Computed values

Within scalar-relativistic CCSD(T), an isolated neutral P–Cl atom pair (lowest electronic state found, head-on collision, by centre-of-mass energy) (remark: not checked against measurements) is found to have a distance of closest approach at 1000 eV of 0.4285 angstrom and a distance of closest approach at 3000 eV of 0.2633 angstrom.
the 2nd TS for Ge-Sn cleavage with HF2⁻(aq) as the etching species and the GeH2(OH)-SnH3 cluster standing in for GeSn (3 further explicit waters, etchant at 1 mol/L, direct path with no adduct; at this point: Ge-F forms and H transfer) was studied in B3LYP-D4/C-PCM, where its length of the Ge–Sn bond to the leaving group equals 4.989 angstrom, its magnitude of the imaginary frequency ν‡ equals 135 cm^-1, its bond-forming Ge–F distance equals 2.339 angstrom and its forming bond–leaving group bond angle equals 83 °.
Within r²SCAN, a Ga atom (with a share of the trapped electrons; neighbours O at 1.85, 1.86 and 1.88 Å; nearest metal In at 2.69 Å; 1.16 Å from the defect) at an O vacancy (charge 0; the missing O was bonded to 2 In and 1 Ga; nearest metals Ga at 1.2 Å, In at 1.8 Å, In at 2.6 Å, Ga at 3.3 Å and Zn at 3.6 Å) in a-InGaZnO4 at a low density of 5.53 g/cm³ (remark: not checked against measurements; a learned potential made the glass; with the core hole its sign may differ) is found to have a ΔEB(Ga 1s, initial state) with respect to the pristine-film Ga average of -0.24 eV and an initial-state contribution to the Ga 1s binding energy shift, referenced to the same atom with no defect present of 0.23 eV.
Within RPBE//rev-vdW-DF2, the reaction Mo(CH2CCH2)Cp(CO)2* → MoCp(CO)2* + CH2CCH2* on Mo(111) is found to have an ETS − EIS, with the adsorbed reactant as initial state of 0.62 eV.
polar orthorhombic Hf0.5Zr0.5O2 (space group 29) with cation-site Gd at 6.25% and compensating O vacancies on 1.56% of the O sublattice ((001) film at -1% biaxial strain, one quasi-random Hf15Zr15Gd2O63 cell, lowest unconstrained path found for polarization reversal in 32 formula units) was studied in r²SCAN+rVV10 (remark: 4f levels left out), where its cell volume per cation at the saddle point equals 33.60 Å³ and its calculated energy gap (at the transition state) equals 4.06 eV.
Within B2GP-PLYP-D3(BJ)//ωB97X-D3(BJ), the gas-phase dissociative electron attachment e⁻ + nPrSH → CH3CH2CHSH + H⁻ (parent molecule: 1-propanethiol) (remark: not checked against measurements) is found to have an Eth (thermochemical, 0 K) of 3.38 eV.
Within PBE0-D3(BJ)//ωB97X-D3(BJ), H atom loss from gaseous RuH(CO)2 to form Ru(CO)2 (remark: not checked against measurements) is found to have a bond dissociation energy D_0 of 2.64 eV.
Within rev-vdW-DF2//r²SCAN+rVV10, HNEt2 adsorbed on amorphous SiO2 with 4.1 OH per nm² (coverage 0.69 per nm², reacted: C4H12N (with H from the surface, unbound)) (remark: the same calculation in r2SCAN+rVV10 missed its lab check; one small patch, and a learned potential made the glass; the surface is metastable, as it has a lower form; other products may be lower) is found to have a reactive adsorption energy E_ads vs. gas-phase adsorbate (more negative = stronger binding) of -1.32 eV.
wurtzite GaN with 25% Ca and 25% Ti on the cation sublattice (stress-free, one quasi-random Ga24Ca12Ti12N48 cell, single domain) was studied in HSE (remark: not checked against measurements), where its elastic tensor component C11 equals 234 GPa, its elastic tensor component C12 equals 123 GPa, its elastic tensor component C13 equals 109 GPa, its elastic tensor component C33 equals 199 GPa and its elastic tensor component C44 equals 67 GPa.
the transition state of the gas-phase oxygen transfer CuCl + N2O → CuOCl + N2 (singlet path) was studied in ωB97X-D3(BJ) (remark: spin-contaminated), where its magnitude of ν_imag equals 707 cm^-1, its length of the additional Cu-N bond between the two reactants equals 2.04 angstrom, its MBO of the extra Cu–N bond between the two reactants equals 0.39, its sum of Hirshfeld charges on the atoms of the first reactant equals 0.18 e and its magnitude of the net spin population on the first reactant's atoms equals 0.56.
An O atom (bonded to C and Ti) of intact adsorbed Ti(OMe)4 on bare NiAl(110) (coverage 1.08 per nm²) was studied in r²SCAN+rVV10, where its r(O-C) equals 1.41 angstrom, its r(O-Ti) equals 1.81 angstrom and its vertical offset Δz from the highest non-H atom of the pre-adsorption surface equals 3.3 angstrom.
gaseous Ru(CH2CHCHCH2)(PhEt) (10 Pa in 100 Pa of N2, PhEt: ethylbenzene) was studied in unimolecular rate theory on r²SCAN-D4//PBE0-D3(BJ) (remark: the same calculation in ωB97M-V missed its lab check on main-group rates), where its log10 of the upper limit to the total single-step unimolecular decomposition rate in s⁻¹ at 100 °C equals -23.5, its log10 of the upper limit to the total single-step unimolecular decomposition rate in s⁻¹ at 200 °C equals -14.3, its log10 of the upper limit to the total single-step unimolecular decomposition rate in s⁻¹ at 300 °C equals -8.4, its log10 of the upper limit to the total single-step unimolecular decomposition rate in s⁻¹ at 400 °C equals -4.2 and its T(k_tot,upper = 0.01 s⁻¹) for one-step unimolecular decomposition equals 470 °C.
Within r²SCAN, an N vacancy in a stack of monoclinic HfO2(010) between TiN(001) electrodes with 3.7 more O per nm² (in the electrode's outer plane at interface 1, at a site bonded to 5 Ti, 9.4×10¹³ per cm²) (remark: one site in one model) is found to have a minimum Ti–Ti separation across the vacancy of 3.05 angstrom.
Within harmonic transition-state theory on optB88-vdW//rev-vdW-DF2, the reaction Sc(MeCp)2* → Sc(cyclo[C(CH2)CHCHCHCH])(MeCp)* + H* on Sc/Si-terminated ScSi(010) (axes c < a < b) (remark: the same calculation in rev-vdW-DF2 missed its lab check on barriers; the barrier may be too low, as DFT didn't follow the whole path) is found to have a log10(kf/s⁻¹) at 200 °C of 1.7, a log10(kf/s⁻¹) at 300 °C of 3.7, a log10(kf/s⁻¹) at 400 °C of 5.1 and a log10 of the backward rate constant in site⁻¹ s⁻¹ at 300 °C and unit coverages of 3.1.
Within r²SCAN, slip by 1/3[-12-10] on the (10-10) plane in indium phosphide (InP) [P6_3mc] (between atomic planes 2.41 Å apart) (remark: not checked against measurements) is found to have an unstable stacking energy, atoms relaxed only perpendicular to the fault plane of 1016 mJ/m², a fractional slip displacement at the energy maximum, relaxed only along the plane normal of 0.5 and an ideal shear strength (atoms relaxed only normal to the slip plane) of 8.05 GPa.
Within r²SCAN+rVV10, the reaction C3H7O* + H2 → iPrOH + H* at a full inhibitor layer of isopropanol (bound by iPrOH + OH* → C3H7O* + H2O; 3.6 per nm²) on amorphous Al2O3 with 7.2 OH per nm² (1.11 nm² cell) (remark: one patch of a glass that a learned potential made; the slab has a lower form) is found to have a zero-point correction to the TS energy referenced to the separated reactants of 0.14 eV.